GFN1-xTB (tight binding) run on yttrium indium gallium nitride (YIn₂Ga₃N₆) (No. 157) finished: bulk modulus B_0 = 81 GPa
LDA run on luzonite-type In₀.₂₅Ga₀.₇₅P finished: bulk modulus B_0 = 84 GPa